Compound & Space group & Case & Functional & Remark & Result \\
\hline
tetragonal WTi$_2$Al & #131 & - & r²SCAN-L & - & density of states within about 0.2 eV of the Fermi energy 1.469 states/eV per atom \\
orthorhombic ZrMo$_5$ & #65 & - & PET-OMAD-S (machine-learned potential) & - & arithmetic mean of the Voigt and Reuss shear moduli 75.84 GPa; Hill Young's modulus E$_H$ 203.8 GPa; polycrystalline Poisson's ratio ν (Hill average) 0.344; longitudinal sound velocity v$_l$ (polycrystalline) 5.687 km/s; shear sound speed (polycrystalline) 2.776 km/s; Debye temperature derived from elastic moduli 368.0 K \\
ScZn2Al & P4/mmm & on the lattice of ScZn2Ga & DFT-PBEsol & - & phonon resistivity ρ$_{ph}$ perpendicular to c at T = 300 K 14.52 micro-ohm cm; phonon resistivity ρ$_{ph}$ parallel to c at T = 300 K 13.15 micro-ohm cm; electron-phonon coupling strength λ 0.423; mean free path of electrons at 300 K 6.845 nm \\
rhombohedral Zn$_7$S$_6$Se & #160 & - & Stillinger-Weber (force field) & without LO-TO splitting & highest optical phonon frequency at Γ 469 cm^-1 \\
tetragonal Zr$_2$Cu$_2$GeSiAs$_2$ & #115 & - & OFR2 & doubtful: it includes the strain energy of another functional's geometry & formation energy per atom -0.65 eV per atom \\
half-Heusler HfRhBi & - & - & DFT (r2SCAN) & - & formation energy per atom -0.74 eV per atom \\
monoclinic PbGeSi & #12 & - & SOGGA & - & density of states within about 0.2 eV of the Fermi energy 0.137 states/eV per atom \\
trigonal Al$_3$NPAs & #156 & under an applied pressure of 4 GPa & vdW-DF3-opt2 & - & V/N 17.1 Å^3/atom \\
cubic Li$_9$NSe$_3$ & #221 & - & DFT-PBEsol & - & low-frequency dielectric constant 11.0 \\
tetragonal ZrTiSi & #139 & - & DFT (LDA) & - & density of states within about 0.2 eV of the Fermi energy 0.828 states/eV per atom \\
CsInSe & C2/m & - & DFT (r2SCAN) & - & low-frequency dielectric constant 9.2 \\
tetragonal PdGa$_2$ & #140 & - & DFT-PBEsol & - & product of resistivity and electron mean free path in the ab plane 9.286 10⁻¹⁶ Ω m²; ρ × λ parallel to the c axis 11.71 10⁻¹⁶ Ω m² \\
MgCrH6 & R-3 & - & hybrid DFT (HSE06) & - & density of states within about 0.2 eV of the Fermi energy 0.059 states/eV per atom; spin polarization near E$_F$ 2.07 %; maximum local spin moment 2.913 Bohr magnetons \\
ZnSb2Se & R3m & - & PET-OMAD-S+D3(BJ) (machine-learned potential) & - & formation energy per atom -0.15 eV per atom \\
rhombohedral WSTe & #160 & - & HSE06+D3(BJ) & - & theoretical band gap 1.07 eV \\
In5P2Sb3 & I-4m2 & - & PET-OMat-S+D3(BJ) (machine-learned potential) & - & formation energy per atom -0.05 eV per atom \\
InGa2SbAs2 & Cm & - & PET-OMat-S (machine-learned potential) & - & lowest optical-branch frequency at the BZ center (negative for an imaginary mode) 54.51 cm^-1; average lattice thermal conductivity at 300 K 12.65 W/mK; mean phonon thermal conductivity κ$_{ph}$ at 300 K, excluding phonon-isotope scattering 12.75 W/mK \\
orthorhombic Ca$_2$MoCuN$_2$ & #47 & - & DFT-PBEsol & doubtful: two programs disagree under PBEsol & density of states within about 0.2 eV of the Fermi energy 0.650 states/eV per atom; maximum local spin moment 0.760 Bohr magnetons \\
tetragonal PbGaAlS$_4$ & #125 & - & CAM-B3LYP & without LO-TO splitting & highest optical phonon frequency at Γ 491 cm^-1 \\
trigonal GaAl$_2$P$_2$As & #156 & under an applied pressure of 1 GPa & DFT (r2SCAN) & - & lowest optical-branch frequency at the BZ center (negative for an imaginary mode) 73.24 cm^-1; average lattice thermal conductivity at 300 K 48.47 W/mK; 300 K lattice thermal conductivity (LTC) transverse to the c axis 54.20 W/mK; c-axis lattice thermal conductivity at 300 K 37.00 W/mK; mean phonon thermal conductivity κ$_{ph}$ at 300 K, excluding phonon-isotope scattering 49.27 W/mK \\
cubic CoGaSn & #216 & - & DFT (r2SCAN) & - & formation energy per atom -0.01 eV per atom \\
tetragonal CaLa$_2$AlO & #123 & - & DFT-PBEsol & without LO-TO splitting & highest optical phonon frequency at Γ 347 cm^-1 \\
ellisite (Tl$_3$AsS$_3$) & #160 & - & PBE0 & - & theoretical band gap 2.24 eV \\
ZrSnO4 & Cmmm & - & HISS & - & theoretical band gap 4.86 eV \\
tetragonal caesium tellurate & #121 & - & SCAN+rVV10 & - & formation energy per atom -1.52 eV per atom \\
Ti2InSb3 & P-4m2 & - & DFT-PBEsol & - & product of resistivity and electron mean free path in the ab plane 15.37 10⁻¹⁶ Ω m²; ρ × λ parallel to the c axis 58.16 10⁻¹⁶ Ω m²; polycrystalline Poisson's ratio ν (Hill average) 0.241; longitudinal sound velocity v$_l$ (polycrystalline) 4.790 km/s; shear sound speed (polycrystalline) 2.800 km/s; Debye temperature derived from elastic moduli 333.9 K \\
tetragonal LiCo$_2$GaO$_4$ & #121 & - & mBJ & - & net spin moment 0.00 Bohr magnetons per atom \\
orthorhombic Al$_4$P$_2$AsSb & #25 & - & DFT-PBEsol & doubtful & average electronic part of the relative permittivity 9.656; isotropically averaged refractive index n(λ → ∞) 3.107 \\
rhombohedral GaSb$_3$Se$_4$Te$_2$ & #160 & (0001)-plane biaxial strain: +1.6%, cell clamped out of plane & r²SCAN+rVV10 & without LO-TO splitting & highest optical phonon frequency at Γ 198 cm^-1 \\
orthorhombic Al$_4$P$_3$As & #38 & - & GFN1-xTB (tight binding) & - & compression modulus 70 GPa \\
α-elemental tin & #227 & ε$_{biax}$ = -1% in the (111) plane & r²SCAN+SOC & - & density of states within about 0.2 eV of the Fermi energy 0.036 states/eV per atom \\
cubic Y$_6$Al$_2$N & #225 & - & DFT (r2SCAN) & - & compression modulus 65 GPa \\